| compound | symmetry | system | functional | remark | result |
|---|---|---|---|---|---|
| SrAlSiN3 | P21 | - | r²SCAN | signs depend on the cell's orientation | ionic contribution to the clamped EO tensor element r22 0.69 pm/V; ionic contribution to the clamped EO tensor element r61 -0.05 pm/V; ionic contribution to the clamped EO tensor element r41 0.29 pm/V; ionic contribution to the clamped EO tensor element r63 0.27 pm/V; ionic contribution to the clamped EO tensor element r52 0.24 pm/V; ionic contribution to the clamped EO tensor element r32 0.48 pm/V |
| magnesium chromium fluoride MgCrF6 | #148 | for T = 600 K | r2SCAN+U | - | lattice thermal conductivity along the a axis 3.0 W/(m·K); κ_lat (b axis) 3.0 W/(m·K); phonon thermal conductivity parallel to c 3.9 W/(m·K) |